Task: estimate the SCAN result for a (110)-oriented surface of rock salt NaBr (8.5 Å film) (remark: doubtful: it includes the strain energy of another functional's geometry).
Answer: surface energy σ 0.3 J m-2
Measurements on NaBr (Fm-3m) find a surface energy of 0.178 J/m² ((001) face, extrapolated to 0 K, cleavage or contact angle).

Task: estimate the PET-OMAD-S (machine-learned potential) result for a (11-20)-oriented surface of HgZnTe2 in R3m (6.6 Å film).
Answer: surface energy σ 0.2 J m-2

Q: What does PBE give for the (001) surface of rock-salt ScN in Fm-3m (11.2 Å film) (remark: doubtful: it includes the strain energy of another functional's geometry)?
A: The surface energy σ is 1.1 J m-2.

Task: estimate the PET-OMat-S (machine-learned potential) result for the (110) surface of PtSn4 in Ccce (5.6 Å film).
Answer: surface energy σ 0.5 J m-2